Calculated properties

bare Ta(110) substrate, ordered monolayer of the sulfonic acid C6H6O3S (R-SO3H → RSO3* + ½ H2, R = phenyl), 4.35 molecules/nm², 2 per cell; BEEF-vdW on rev-vdW-DF2 geometries (remark: this kind of calculation missed its lab check; such changes were mostly too negative; its size may be too small, as electrons may leak into the layer); work function shift ΔΦ on coating -3.00 eV